| compound | space group | case | functional | result |
|---|---|---|---|---|
| VTc | Pm-3m | neutral Tc vacancy, Tc-rich | DFT (r2SCAN) | unrelaxed formation energy E_f 3.49 eV; total magnetic moment change ΔM 0.0 μ_B |
| tetragonal ZrOS | P4/nmm, tetragonal | (101) surface, outermost layer S, subsurface O, from the bulk band edges | hybrid DFT (HSE06) | CBM depth below vacuum 5.1 eV |